Computed values

* WSi2N4 on PtSSe: r2SCAN+rVV10 with HSE06 band edges (remark: this method failed a lab check: barrier for holes) valence band offset (PtSSe relative to WSi2N4) -0.279 eV
* Pm-3m Ca3PN(110) on Fd-3m Ge(110): r2SCAN+rVV10 with HSE06 band edges valence band offset (Ca3PN relative to Ge) -0.486 eV, conduction band offset (Ca3PN relative to Ge) 0.461 eV
* HfCuSi2(113) slab [P4/nmm]: DFT-r2SCAN WF 4.14 eV
* β-Al0.25Ga1.75O3/β-Al0.5In0.25Ga1.25O3 heterojunction on β-Al0.25Ga1.75O3(001): a dielectric-dependent hybrid + spin-orbit coupling conduction band offset (β-Al0.5In0.25Ga1.25O3 relative to β-Al0.25Ga1.75O3) -0.0175 eV, calculated Eg(β-Al0.25Ga1.75O3) 5.30 eV, calculated Eg(β-Al0.5In0.25Ga1.25O3) 5.20 eV
* InP/InAs0.625P0.375 heterojunction on GaAs0.375Sb0.625(001): HSE06 + spin-orbit coupling conduction band offset (InAs0.625P0.375 relative to InP) -0.289 eV, valence band offset (InP relative to InAs0.625P0.375) -0.314 eV, calculated Eg(InP) 1.29 eV, calculated Eg(InAs0.625P0.375) 0.688 eV
* Ru (0001) covered by Ta2N (0001): r2SCAN+rVV10 work of separation 6.34 J m-2, closest atomic contact across the interface 2.47 Å, work function difference (Ta2N minus Ru) -0.256 eV
* R-3m Bi4Se3(0001) on Pm-3m TmAu(110), fit 3: r2SCAN+rVV10 work of separation 1.70 J m-2, closest atomic contact across the interface 2.63 Å, work function difference (Bi4Se3 minus TmAu) 1.31 eV
* InGaSb2 (100) [zincblende (110)]/Cu3TaS4 (110) heterointerface: r2SCAN+rVV10 with HSE06 band edges valence band offset (InGaSb2 relative to Cu3TaS4) 1.31 eV, conduction band offset (InGaSb2 relative to Cu3TaS4) -1.43 eV